Computed values

EuSn3 (P4/mmm); PBEsol; mean density of states in a window of roughly ±0.4 eV centred on E_F: 0.941 states/eV per atom; largest atomic spin magnetic moment: 6.721 μB
TaW₃S₈ (Pmm2, No. 25); rev-vdW-DF2; mean density of states in a window of roughly ±0.4 eV centred on E_F: 0.262 states/eV per atom
LiVO₂ (I4₁/amd, No. 141); PBE; mean density of states in a window of roughly ±0.4 eV centred on E_F: 0.508 states/eV per atom; largest atomic spin magnetic moment: 1.520 μB
Fe₃Co₃PtNi₅ (Pm, No. 6), +2.4% [001] uniaxial strain; PBEsol; mean density of states in a window of roughly ±0.4 eV centred on E_F: 0.839 states/eV per atom; spin polarization near the Fermi level: -46.00 %; largest atomic spin magnetic moment: 2.775 μB; E_strain: 4.030 meV per atom; uniaxial stress (+ tensile, − compressive): 4.992 GPa